Calculated properties

| crystal | case | functional | remark | log10 of the net rate per site in s⁻¹ at 150 °C, ignoring competing reactions | log10 of the net rate per site in s⁻¹ at 250 °C, ignoring competing reactions | log10 of the net rate per site in s⁻¹ at 350 °C, ignoring competing reactions | log10 of the net rate per site in s⁻¹ at 450 °C, ignoring competing reactions |
|---|---|---|---|---|---|---|---|
| α-cristobalite SiO2(101) surface with 4.9 Cl atoms per nm² | reaction Cl* + BuSH → SBu* + HCl (BuSH = butanethiol), 1.63 nm² slab cell, gas phase at 10 Pa | transition-state theory on optB88-vdW//r2SCAN+rVV10 | r2SCAN+rVV10 missed its lab check on sticking probabilities | -12.5 | -10.3 | -8.8 | -7.7 |